formula, case, functional, remark, 0 K thermochemical limit for the reaction [eV]
gas-phase DEA reaction FeCl3 + e⁻ → FeCl2⁻ + Cl, -, PBE0-D3(BJ)//ωB97X-D3(BJ), not checked against measurements, 0.48
the gas-phase dissociative electron attachment e⁻ + HfCp(NH2)2 → HfCp(NH2) + NH2⁻, -, ωB97M-V//ωB97X-D3(BJ), not checked against measurements; spin-contaminated, 3.67
the gas-phase ion-pair formation e⁻ + Ta(SH)3 → Ta(SH)2⁺ (rearranged) + SH⁻ + e⁻, -, PBE0-D3(BJ)//ωB97X-D3(BJ), not checked against measurements; a ground state's spin is unsure; the neutral has a lower form, 7.86
gas-phase dissociative ionization e⁻ + PH2(tBu) → PH2 + tBu⁺ + 2 e⁻, -, r2SCAN-D4//ωB97X-D3(BJ), not checked against measurements, 9.19
gas-phase dissociative electron attachment e⁻ + GeHEt → GeEt⁻ + H, -, ωB97M-V//ωB97X-D3(BJ), not checked against measurements, 2.14
gas-phase ion-pair formation e⁻ + MoCpCl(CO)2 → MoCpCl(CO)⁻ + CO⁺ + e⁻, -, r2SCAN-D4//ωB97X-D3(BJ), not checked against measurements; a ground state's spin is unsure, 14.07
gas-phase DEA channel SO(OH)2 + e⁻ → SO(OH) + OH⁻, parent molecule: sulfurous acid, B2GP-PLYP-D3(BJ)//ωB97X-D3(BJ), not checked against measurements, 1.29
gas-phase dissociative ionization e⁻ + ZnMe(OMe) → ZnMe + OCH3⁺ (rearranged) + 2 e⁻, -, B2GP-PLYP-D3(BJ)//ωB97X-D3(BJ), not checked against measurements, 10.91
gas-phase DEA reaction AsOF + e⁻ → AsO⁻ + F, -, PBE0-D3(BJ)//ωB97X-D3(BJ), not checked against measurements, 3.32
polar dissociation of an isolated P(SH)3 molecule to P(SH)2⁺ and SH⁻ by electron impact, -, PBE0-D3(BJ)//ωB97X-D3(BJ), not checked against measurements, 7.81
the gas-phase dissociative electron attachment e⁻ + SiH(NH2)2 → SiH(NH2)⁻ + NH2, -, ωB97M-V//ωB97X-D3(BJ), not checked against measurements, 2.82
"dissociative electron ionisation of an isolated CFBrI molecule into CFBr⁺, atomic iodine and 2 outgoing electrons", -, CCSD(T)//ωB97X-D3(BJ), not checked against measurements, 11.08
gas-phase dissociative ionization e⁻ + SnH2(iPr) → SnH2 + iPr⁺ + 2 e⁻, -, PBE0-D3(BJ)//ωB97X-D3(BJ), not checked against measurements, 8.77
gas-phase dissociative ionization e⁻ + BMe3(AsH3) → BMe3 + AsH3⁺ + 2 e⁻, -, CCSD(T)//ωB97X-D3(BJ), not checked against measurements, 9.74
gas-phase ion-pair formation e⁻ + WOCl4(NHMe2) → WOCl4⁻ + HNMe2⁺ + e⁻, -, ωB97M-V//ωB97X-D3(BJ), not checked against measurements, 5.43
the gas-phase ion-pair formation e⁻ + C2H3Cl → CH2CCl⁺ + H⁻ + e⁻, parent molecule: chloroethylene, CCSD(T)//ωB97X-D3(BJ), not checked against measurements, 12.08
gas-phase DEA reaction HfCl4(NH3) + e⁻ → HfCl3(NH3)⁻ + Cl, -, ωB97M-V//ωB97X-D3(BJ), not checked against measurements, 4.23
gas-phase dissociative ionization e⁻ + ZrCl2(NMe2) → ZrCl2 + NMe2⁺ + 2 e⁻, -, r2SCAN-D4//ωB97X-D3(BJ), "not checked against measurements; a ground state's spin is unsure; the ion is taken intact, though it has a lower isomer", 12.57
gas-phase DEA reaction GaBr3 + e⁻ → GaBr2⁻ + Br, -, B2GP-PLYP-D3(BJ)//ωB97X-D3(BJ), not checked against measurements, 0.41
gas-phase ion-pair formation e⁻ + ZnF(acac) → ZnF⁻ + acac⁺ (rearranged) + e⁻, acac: acetylacetonato, B2GP-PLYP-D3(BJ)//ωB97X-D3(BJ), not checked against measurements, 10.60
the gas-phase dissociative ionization e⁻ + Ru(EtCp)Et → Ru(EtCp) + C2H5⁺ + 2 e⁻, -, PBE0-D3(BJ)//ωB97X-D3(BJ), not checked against measurements, 11.26
"dissociative electron ionisation of an isolated SbFBr2 molecule into SbFBr⁺, atomic bromine and 2 outgoing electrons", -, PBE0-D3(BJ)//ωB97X-D3(BJ), not checked against measurements, 11.26
process SiHClBrI(g) + e⁻ → SiHBrI(g) + Cl⁺(g) + 2e⁻, -, CCSD(T)//ωB97X-D3(BJ), not checked against measurements, 17.43
the gas-phase dissociative electron attachment e⁻ + InF → In⁻ + F, -, ωB97M-V//ωB97X-D3(BJ), not checked against measurements; an atom's spin-orbit lowering may be too small, 5.11